* orthorhombic ordered W0.5Mo0.5Si2 (Cmmm): PBE (remark: doubtful) density of states within about 0.2 eV of the Fermi level 0.083 states/eV per atom
* Ga2O3, (100) surface slab, about 12 Å thick, with indium in place of the outermost gallium: PBEsol electron affinity 4.6 eV
* W3S5Se (Cm): PBE calculated smallest direct gap 1.802 eV
* monoclinic ordered Hf0.5Zr0.5Se2 (C2/m): HSE06 (remark: doubtful: the step to a band edge, which was taken from another method's bands, may not hold here) calculated band gap 0.7 eV
* rhombohedral SnZnSe2 (R3m), freestanding sheet, 2 layers thick: LDA (remark: doubtful) electron affinity 5.9 eV
* tetragonal Hf2GaSb3 (P-4m2), neutral vacancy on the antimony sublattice (9-fold site), 24-atom simulation cell: PBE density of states within about 0.4 eV of the Fermi level 0.442 states/eV per atom
* tetragonal SrTiO3 (P4mm), scandium-for-titanium substitution, 25% Sc doping: LDA (remark: doubtful) net spin moment of the cell 0.243 μB, largest spin moment on one atom 0.022 μB
* rhombohedral Ca2ScRuO6 (R-3): PBE volume 12 Å³/atom